DFT results

* ordered Hf0.5Zr0.5O2 [#88]: WC (remark: doubtful: it includes the strain energy of another functional's geometry) energy of mixing from HfO2 and ZrO2 in the P42/nmc structure 0.556 meV/atom
* ordered Hf0.75Zr0.25O2 [#121]: PET-MAD-S 1.6 (machine-learned potential) energy of mixing from HfO2 and ZrO2 in the P42/nmc structure -0.416 meV/atom